r2SCAN meta-GGA gives an O atom (bonded to 3 Ga; 2.48 Å from the defect) at an O vacancy (charge +2; the missing O was bonded to 3 Ga; nearest metals Ga at 1.9 Å, Ga at 2.4 Å, Ga at 2.7 Å, Ga at 3.0 Å and Ga at 3.2 Å) in amorphous Ga$_{2}$O$_{3}$ (remark: not checked against measurements; a learned potential made the glass; without the cell's charged background, about 0.2 eV higher per unit of positive charge; with the core hole its sign may differ) an initial-state O 1s binding-energy shift (relative to its element's mean in the defect-free film) of 0.91 eV and an initial-state O 1s binding-energy shift (relative to the same atom without the defect) of 0.42 eV. rev-vdW-DF2 predicts that CH$_{3}$CHI on Mo(110) with 5.3 preadsorbed Br atoms per nm² (1.12 nm² surface supercell) (remark: this method missed its lab check on clean surfaces; an adsorbed state may be short-lived) has a formation energy (against CH4(g), HI(g) and H2(g)) of 3.09 eV. r²SCAN on HSE06 geometries gives Pt on Ga's site in zinc-blende GaP (space group F-43m) (charge +1, spin 1, about Cs symmetry, nucleus: Pt with 4 P at 2.31 to 2.34 Å, part of the defect and with the most spin) (remark: transition-metal guests' couplings missed their lab check; the ground state is unsure; the orbital term is left out, and may be large; in a test radical the isotropic part was over 25% off the all-electron value) an axial ¹⁹⁵Pt hyperfine coupling b (A∥ = a + 2b) of -104 MHz. r²SCAN+rVV10 gives the reaction AsH2C(CH3)3(g) → AsHC(CH3)3* + H* (dissociative adsorption) at the two atoms of one dimer (bare As and bare As) on adsorbate-free c(4×4)β AlAs(001) (dimer in the middle position of its block, in-plane cell area 1.28 nm²) (remark: other bonds change too) a zero-point correction to the reaction energy (from the separated reactants to the product) of -0.01 eV. r²SCAN+rVV10 with HSE06 band edges predicts that interstitial Pd in ZnTe (space group F-43m) (remark: a lower state may be missing; such peaks were too low in GaN) has an emission peak if radiative (electron capture at charge +1) of 1.95 eV. HSE06 on r²SCAN geometries predicts that the 108 O atoms in amorphous In-Ga oxide (In:Ga = 2:1) (defect-free, quenched sample 4) (remark: such values missed their lab check; a learned potential made the glass) has a mean size of the quadrupole coupling C_Q of ¹⁷O (over all) of 3.53 MHz, a mean size of the quadrupole coupling C_Q of ¹⁷O (over the 43 bonded to 3 metals) of 4.80 MHz and a mean size of the quadrupole coupling C_Q of ¹⁷O (over the 65 bonded to 4 metals) of 2.69 MHz. DFT (PBEsol) gives the band of the symmetric Si-C stretch of CH3 bonded to Si (mixed with the symmetric Si-O stretch of O bonded to two Si; one mode per cell) at the reacting site before the step O-SiMe3* + AlMe2(OiPr) → O-AlMe(OiPr)* + SiMe4 (earlier: SiMe3(NMe2) binds at O-H and loses NMe2 as HNMe2) on Q³ α-cristobalite SiO$_{2}$(101) surface (4.9 SiOH nm⁻²) (1.6 nm² supercell) (remark: not checked against measurements; less sure, as it couples to atoms that were held) an infrared intensity (per cell, field normal to the surface) of 5.2 km/mol. harmonic transition-state theory on optB88-vdW//rev-vdW-DF2 gives the reaction Rh(CH2CHCHCH2)(Cp)* + O* → Rh(Cp)* + CH2CHCHCH2O* on Rh(211) (remark: the same calculation in rev-vdW-DF2 missed its lab check on barriers; an adsorbate's ring lies on the surface, and has nearly left its metal; the path may rise further; a much lower path may exist; only an estimate, as no saddle converged) a log10 of the backward rate constant in s⁻¹ (300 °C, per site at unit coverages) of -6.5. BEEF-vdW on rev-vdW-DF2 geometries gives an ordered monolayer of the amine C18H39N (R-NH2 → RNH2*, R = octadecyl) on adsorbate-free Al(111) surface (areal density 3.63 nm⁻², 1-molecule supercell) (remark: not checked against measurements; a thicker slab binds a little more weakly) a reaction energy per molecule (from the uncoated surface and the gas, negative if favourable) of -1.77 eV. HSE06 hybrid DFT predicts that a Si dangling bond with three O back-bonds plus an added F atom near the interface between SiO$_{2}$ and Si(001), model 2 (2.6 angstroms inside the SiO$_{2}$ (amorphous) from interface 1) (remark: one site in one model; the site was built around H, so may be tight; a lower structure may be missing; not checked against measurements) has a binding energy (positive if bound) relative to interstitial F 5.4 Å into the amorphous SiO2 (Fermi level at mid-gap of Si) of 3.91 eV and a binding energy (positive if bound) relative to interstitial F 5.4 Å into the amorphous SiO2 (Fermi level at the CBM of Si) of 3.35 eV. DFT (PBEsol) gives the band of the bend of OH bonded to two Hf (the highest in wavenumber of 3 such; one mode per cell) at the reacting site after the step O-H* + HfCl4 → O-HfCl3* + HCl on hydroxylated m-HfO$_{2}$($\bar{1}$11) (2.3 terminal OH and 2.3 μ-OH per nm²) (1.3 nm² supercell) (remark: not checked against measurements; the product may have lower forms) an infrared intensity (per cell, field normal to the surface) of 0.4 km/mol. HSE06-D3(BJ)//r²SCAN+rVV10 with a ωB97M-V cluster correction gives the reaction N-SiHCl2* + NH2 → N-SiCl2* + NH3 (hydrogen abstraction by a radical; following N-H* + SiHCl3 → N-SiHCl2* + HCl; the grafted Si is bonded to one NH of the surface) on (0001) face of β-Si$_{3}$N$_{4}$ bearing 6.0 NH$_{2}$ and 6.0 NH per 100 Å² (1.50 nm² surface cell) (remark: not checked against measurements; no other adsorption site was searched) an adsorption energy before reaction (negative if bound) of -0.22 eV. RPBE predicts that HfSi$_{2}$ (hafnium disilicide) (space group Cmcm, No. 63) (C49-type, c < a < b, shear on the (010) plane in the [001] direction, all other stresses relaxed) has a true shear stress (at 1.4% shear strain) of 1.37 GPa, a true shear stress (at 3.5% shear strain) of 3.44 GPa, a true shear stress (at 7% shear strain) of 6.83 GPa, a true shear stress (at 10.5% shear strain) of 9.94 GPa, a true shear stress (at 14% shear strain) of 12.3 GPa and a true shear stress (at 17.5% shear strain) of 13.4 GPa. r2SCAN meta-GGA gives non-polar orthorhombic (Pbcn) HfO2 with S on 3.12% of the anion sites (Hf$_{32}$O$_{62}$S$_{2}$ supercell, cell shape and volume relaxed to zero stress) (remark: not checked against measurements) a shortest edge of the pseudocubic cell of 4.950 Å, a middle edge of the pseudocubic cell of 5.243 Å and a longest edge of the pseudocubic cell of 5.754 Å. r2SCAN meta-GGA gives an O atom (bonded to 2 In, 1 Ga and 1 Zn; 3.08 Å from the defect) at an O vacancy holding one H (charge -1; as H on metal; the missing O was bonded to 3 In and 1 Ga; nearest metals In at 2.2 Å, In at 2.6 Å, Ga at 2.7 Å, In at 2.8 Å and In at 3.3 Å) in amorphous multicomponent oxide with In, Ga and Zn cations in a mole ratio of 5:1:6 (remark: not checked against measurements; a learned potential made the glass; it may ionize in a larger cell; metals trap two of the electrons, and in HSE06 such forms are almost never as stable as charge +1; without the cell's charged background, about 0.2 eV higher per unit of positive charge; with the core hole its sign may differ) an initial-state O 1s binding-energy shift (relative to its element's mean in the defect-free film) of 0.06 eV and an initial-state O 1s binding-energy shift (relative to the same atom without the defect) of -0.01 eV. PBEsol on rescaled r²SCAN geometries predicts that a free-standing 2.93 nm thick (100) film of HfN (space group Fm-3m) (13 atomic layers, 300 K, current along [001]) (remark: not checked against measurements) has a ballistic conductance per width of 35.9 G₀/nm, a ballistic conductance per cross-sectional area of 0.955 ×10¹⁵ S/m², a ratio to the bulk's ballistic conductance per area of 0.886 and a ratio to the bulk's conductivity (at the same constant relaxation time) of 0.802. transition-state theory with Eckart tunneling on r²SCAN-D4//ωB97X-D3(BJ) predicts that the gas-phase oxidative addition Ru(Me-amd)2(CO) + CH4 → RuH(Me-amd)2(CH3)(CO) (Me-amd: N,N'-dimethylacetamidinate) (remark: the same calculation in ωB97M-V missed its lab check on rates; one step's saddle wasn't found in DFT; may be far slower at low pressure) has a log10 of the rate constant in cm³ molecule⁻¹ s⁻¹ (100 °C, high-pressure limit) of -27.1, a log10 of the rate constant in cm³ molecule⁻¹ s⁻¹ (200 °C, high-pressure limit) of -24.2, a log10 of the rate constant in cm³ molecule⁻¹ s⁻¹ (300 °C, high-pressure limit) of -22.2 and a log10 of the rate constant in cm³ molecule⁻¹ s⁻¹ (400 °C, high-pressure limit) of -20.8. TASK predicts that a Si vacancy near the interface of nitrided SiO2 on the polar faces of 4H-SiC (3.2 Å into the 4H-SiC from interface 1, the Si face, (0001), of 4H-SiC against nitrided SiO2) (remark: one site in one model; the defect moves or rebonds away from this site; its rebonding leaves an atom further out short of a bond; a broken-symmetry spin state; the same calculation in HSE06 missed its lab check) has a transition level above valence band of 4H-SiC (+1/0) of 1.58 eV. optB86b-vdW on r²SCAN geometries predicts that Na$_{i}$ migration in ZrC (zirconium monocarbide) (space group Fm$\bar{3}$m, No. 225) (remark: not checked against measurements) has a migration barrier (in all three dimensions) of 1.31 eV and a solution energy at the highest saddle (against bulk Na) of 9.01 eV. ωB97M-V/SMD//B3LYP-D4 predicts that the second intermediate in the aqueous cleavage of the Ge-O bond of Ge(OGeH$_{3}$)$_{2}$(OH)-OGeH$_{3}$ (a cluster model of GeO$_{2}$) by acid hydrolysis with H$_{3}$O⁺ (3 further explicit waters, etchant at 1 mol/L, associative path; at this point: adduct) has a Ge-O Wiberg bond order (bond to the leaving group) of 0.79, an intrinsic atomic orbital charge on the central Ge of 1.72 e and an intrinsic atomic orbital charge on the leaving O of -0.93 e. r²SCAN+rVV10 predicts that decohesion between adjacent (0001) planes in PtSe$_{2}$ (platinum(IV) selenide) (space group P$\bar{3}$m1, No. 164) (1T polytype, split across a 2.70 Å interplanar gap, selenium exposed on both sides) has a traction (at a rigid opening of 1.05 Å) of 1.52 GPa, a traction (at a rigid opening of 1.4 Å) of 1.35 GPa, a traction (at a rigid opening of 1.9 Å) of 1.03 GPa, a traction (at a rigid opening of 2.6 Å) of 0.63 GPa and a traction (at a rigid opening of 3.6 Å) of 0.31 GPa. transition-state theory on RPBE//r²SCAN+rVV10 gives the etch step (*Si)2(*SiH)SiBr + Br2(g) → (*Si)2SiBr2 + *SiHBr (Br2 breaking the Si-Si dimer bond) on H-Si(100) surface (2×1, 1 H on each dimer atom) (1.18 nm² supercell) (remark: r2SCAN+rVV10 missed its lab check on barriers; a lower path may exist; for an etchant aimed at that atom, though a free one may go elsewhere) a log10 of the rate of crossing the barrier in s⁻¹ (from the gas at 1 Torr, per free site, 25 °C) of -10.4, a log10 of the rate of crossing the barrier in s⁻¹ (from the gas at 1 Torr, per free site, 250 °C) of -5.0 and a log10 of the rate of crossing the barrier in s⁻¹ (from the gas at 1 Torr, per free site, 600 °C) of -2.0. r2SCAN meta-GGA predicts that W$_{5}$Si$_{3}$ (pentatungsten trisilicide) (space group I4/mcm, No. 140) (W$_{5}$Si$_{3}$ prototype, fully relaxed shear in the (110)[001] slip system) has a distance between the W-Si neighbours that the load stretches most (at 0% shear strain) of 2.583 Å, a distance between the W-Si neighbours that the load stretches most (at 1.4% shear strain) of 2.597 Å, a distance between the W-Si neighbours that the load stretches most (at 3.5% shear strain) of 2.620 Å, a distance between the W-Si neighbours that the load stretches most (at 7% shear strain) of 2.665 Å, a distance between the W-Si neighbours that the load stretches most (at 10.5% shear strain) of 2.721 Å and a distance between the W-Si neighbours that the load stretches most (at 14% shear strain) of 2.788 Å. transition-state theory with Eckart tunneling on PBE0-D3(BJ)//ωB97X-D3(BJ) gives the homogeneous gas-phase protolytic reaction between Al(CH$_{3}$)$_{2}$Cl and PH$_{3}$ producing Al(CH$_{3}$)$_{2}$(PH$_{2}$) and HCl (remark: the same calculation in ωB97M-V missed its lab check on rates) a log10 of the rate constant in cm³ molecule⁻¹ s⁻¹ (100 °C, high-pressure limit) of -26.2, a log10 of the rate constant in cm³ molecule⁻¹ s⁻¹ (200 °C, high-pressure limit) of -23.4, a log10 of the rate constant in cm³ molecule⁻¹ s⁻¹ (300 °C, high-pressure limit) of -21.5 and a log10 of the rate constant in cm³ molecule⁻¹ s⁻¹ (400 °C, high-pressure limit) of -20.2. r2SCAN meta-GGA predicts that an O atom (bonded to 2 In and 1 Ga; 3.12 Å from the defect) at an O vacancy holding two H (charge +2; as one H on metal and a hydroxyl; the missing O was bonded to 3 In and 1 Ga; nearest metals Ga at 1.8 Å, In at 2.2 Å, In at 2.5 Å, In at 2.8 Å and In at 3.6 Å) in amorphous multicomponent oxide with In, Ga and Zn cations in a mole ratio of 10:1:1 (remark: such values missed their lab check; a learned potential made the glass; includes a lasting rearrangement of the glass) has a quadrupole coupling C_Q of ¹⁷O of 4.78 MHz and a field-gradient asymmetry η of 0.06. HSE06 hybrid DFT gives a Re$_{Al}$ center in AlN (aluminium nitride) (overall spin moment 1 μB when the defect charge is -1, 0 μB when it is -2, metastable arrangement when it is -1) (remark: such barriers missed their lab check, and real ones can be far lower) a classical capture barrier from the configuration-coordinate curves (electron capture at charge -1) of 0.01 eV and a Marcus capture barrier (electron capture at charge -1) of 0.01 eV. LAK on r²SCAN geometries gives a Zn atom (bonded to 4 O; 2.98 Å from the defect) at interstitial H (charge -1; as a hydroxyl; nearest metals Ga at 2.5 Å, Zn at 2.6 Å, Zn at 2.6 Å, Zn at 2.9 Å and Ga at 2.9 Å) in amorphous multicomponent oxide with In, Ga and Zn cations in a mole ratio of 1:1:4 (remark: such values missed their lab check; a learned potential made the glass; it may ionize in a larger cell; metals trap two of the electrons, and in HSE06 such forms are almost never as stable as charge +1) a quadrupole coupling C_Q of ⁶⁷Zn of 15.4 MHz. r²SCAN ΔSCF on HSE06 geometries predicts that an O atom (bonded to 3 Al at 1.78 to 1.83 Å; 2.6 Å from the defect's centre; 2.3 Å into the amorphous Al2O3 from the interface) at an O vacancy (charge 0; at the interface) in a stack of amorphous Al$_{2}$O$_{3}$ with an orthorhombic Hf$_{0.5}$Zr$_{0.5}$O$_{2}$(100) overlayer (remark: atoms' shifts narrowly missed their lab check; one small model of the interface; the alloy is an ordered stand-in; includes this model's interface dipole) has a core-level O 1s binding-energy shift (relative to the mean line inside the orthorhombic Hf0.5Zr0.5O2 without the defect) of 0.60 eV. harmonic transition-state theory on RPBE//rev-vdW-DF2 gives the reaction cyclo[C(CH3)(SiCl3)CHCHCHCH]* → cyclo[C(CH3)(SiCl2)CHCHCHCH]* + Cl* on Si-terminated ZrSi2(021) (axes c < a < b) (remark: the reactant is unbound in this method, so this means little) a log10 of the forward rate constant in s⁻¹ (200 °C) of -2.1, a log10 of the forward rate constant in s⁻¹ (300 °C) of 0.5 and a log10 of the forward rate constant in s⁻¹ (400 °C) of 2.4. ωB97X-D3(BJ) predicts that the reactant complex of the gas-phase ligand exchange Ir(acac)3 + AlH3 → IrH(acac)2 + AlH2(acac) (singlet; acac: acetylacetonate) has an entropy at 298 K and 1 bar relative to the separated reactants of -144.3 J/(mol K) and a total Hirshfeld charge on the first reactant's atoms of 0.36 e. PBE0-D3(BJ) on r²SCAN+rVV10 geometries gives the reaction Sn-O + HCl → Sn-Cl + H-O of one molecule with one Sn-O bond in a-SnO$_{2}$ (for one 2.05 Å Sn–O bond chosen for its low-energy transition state, attacked Sn coordinated by 5 O, leaving O by 3 Sn, Sn–O–Sn angles 106° and 126° to that bond) (remark: a learned potential made the glass) a calculated gap of the cell at Γ (before the molecule comes) of 3.08 eV. HSE06 on r²SCAN+rVV10 geometries predicts that a 180° domain wall of (010) orientation in ZrO$_{2}$ in its polar orthorhombic Pca2_1 structure (reversed-tetragonal wall with in-register polar layers (Pbca locally), strained across P by 0% along a and -3% along b) (remark: not checked against measurements) has a wall energy of -42.7 mJ/m² and a barrier for the whole wall to move one step (with oxygen staying in its cation tetrahedron) of 490.7 mJ/m².